Within r2SCAN+rVV10, the reaction Hf(NMe2)4 → Hf(NMe2)3* + NMe2* (Hf(NMe2)4 = tetrakis(dimethylamido)hafnium) at a full inhibitor layer of 1-octanethiol (bound by OctSH → C8H17S* + ½ H2; 6.1 per nm²), less one molecule per cell, on clean W(110) surface (surface cell area 1.48 nm²) (remark: not checked against measurements; from a constrained structure, not a true saddle; the inhibitors move aside, over an unknown barrier) is found to have a transition-state level, with the zero of energy at the separated reactants of 6.26 eV, a ΔE‡ (from the adsorbed state) of 6.84 eV and an inhibitor-induced shift in transition-state energy (inhibited minus uninhibited surface, each at its best site) of 9.85 eV.
The reaction O-H* + HfCl4 → O-HfCl3* + HCl at a full inhibitor layer of benzotriazole (bound by benzotriazole + OH* → C6H4N3* + H2O; 4.2 per nm²), less one molecule per cell, on OH-terminated amorphous HfO2 (6.7 OH nm⁻²) (surface cell area 1.19 nm²) was studied in ωB97M-V//r2SCAN+rVV10 (remark: not checked against measurements; an unconfirmed saddle; one patch of a glass that a learned potential made), where its transition-state level, with the zero of energy at the separated reactants equals -0.34 eV, its ΔE‡ (from the adsorbed state) equals 0.97 eV and its inhibitor-induced shift in transition-state energy (inhibited minus uninhibited surface, each at its best site) equals 1.27 eV.
Within rev-vdW-DF2//r2SCAN+rVV10, the reaction HfCl4 → HfCl3* + Cl* at a full inhibitor layer of butylsilane (bound by SiH3(nBu) → SiC4H10* + H2; 6.3 per nm²) on bare Ru(0001) (1.57 nm² cell) (remark: not checked against measurements; from a constrained structure, not a true saddle; the inhibitors move aside, over an unknown barrier; the reference layer relaxed to a lower form) is found to have a transition-state level, with the zero of energy at the separated reactants of 4.57 eV, a ΔE‡ (from the adsorbed state) of 4.88 eV and an inhibitor-induced shift in transition-state energy (inhibited minus uninhibited surface, each at its best site) of 6.90 eV.
Within r2SCAN+rVV10, the reaction Mo(CO)6 → Mo(CO)5* + CO* at a full inhibitor layer of octylphosphonic acid (bound by OctPO3H2 → PC8H18O3* + ½ H2; 5.9 per nm²), less one molecule per cell, on clean Mo(110) surface (surface cell area 1.54 nm²) (remark: not checked against measurements; other bonds change too; the inhibitors move aside, over an unknown barrier; the reference layer relaxed to a lower form; the top may be a constrained point on the way into the layer) is found to have a transition-state level, with the zero of energy at the separated reactants of 3.30 eV and an inhibitor-induced shift in transition-state energy (inhibited minus uninhibited surface, each at its best site) of 8.61 eV.
Within optB88-vdW//r2SCAN+rVV10, the reaction [C4H10N]* + Mo(CO)6 → [C4H10N]Mo(CO)5* + CO at a full inhibitor layer of butylamine (bound by BuNH2 → C4H10N* + ½ H2; 5.6 per nm²), less one molecule per cell, on bare TiN(100) slab (surface cell area 1.78 nm²) (remark: not checked against measurements; from a constrained structure, not a true saddle) is found to have a transition-state level, with the zero of energy at the separated reactants of 1.26 eV and a ΔE‡ (from the adsorbed state) of 1.73 eV.
Within optB88-vdW//r2SCAN+rVV10, the reaction [C4H9S]* + Ta(NtBu)(NMe2)3 → NMe2* + [C4H9S]Ta(NtBu)(NMe2)2 (Ta(NtBu)(NMe2)3 = (tert-butylimido)tris(dimethylamido)tantalum) at a full inhibitor layer of butanethiol (bound by BuSH → C4H9S* + ½ H2; 6.1 per nm²) on clean Cu(111) surface (surface cell area 1.48 nm²) (remark: not checked against measurements; a surface atom is drawn up, over an unknown barrier; an inhibitor lifts off the surface, over an unknown barrier; from a constrained structure, not a true saddle) is found to have a transition-state level, with the zero of energy at the separated reactants of 1.89 eV and a ΔE‡ (from the adsorbed state) of 2.71 eV.
The reaction O-H* + MoO2Cl2 → O-MoO2Cl* + HCl at a full inhibitor layer of benzoic acid (bound by PhCOOH + OH* → C7H5O2* + H2O; 3.4 per nm²) on amorphous SiO2 with 4.1 OH per nm² (1.45 nm² cell) was studied in HSE06-D3(BJ)//r2SCAN+rVV10 (remark: not checked against measurements; one patch of a glass that a learned potential made; the slab has a lower form), where its transition-state level, with the zero of energy at the separated reactants equals 1.17 eV, its ΔE‡ (from the adsorbed state) equals 1.74 eV, its energy of the adsorbed products relative to the separated reactants equals 1.07 eV and its ΔE, separated reactants → separated products equals 0.68 eV.
The reaction [C8H17O3P]H* + MoO2Cl2 → [C8H17O3P]MoO2Cl* + HCl at a full inhibitor layer of octylphosphonic acid (bound by OctPO3H2 → OctPO3H2*; 4.5 per nm²) on amorphous Al2O3 with 7.2 OH per nm² (1.11 nm² cell) was studied in HSE06-D3(BJ)//r2SCAN+rVV10 (remark: not checked against measurements; from a constrained structure, not a true saddle; one patch of a glass that a learned potential made; the constraint may raise the top; the products lie above the transition state; the reference layer relaxed to a lower form; the slab has a lower form), where its transition-state level, with the zero of energy at the separated reactants equals 0.79 eV.